Calculated properties

ωB97M-V//r2SCAN+rVV10 run on α-cristobalite SiO2(101) with 4.9 single Si-OH groups per nm², reaction O-Sn(NMe2)3* → O-Sn(NMe2)(NMeCH2)* + HNMe2 (hydrogen transfer between ligands; following O-H* + Sn(NMe2)4 → O-Sn(NMe2)3* + HNMe2; the grafted Sn is bonded to one O of the surface), surface cell area 1.63 nm² (remark: not checked against measurements; a lower path may exist) finished: forward activation energy = 2.10 eV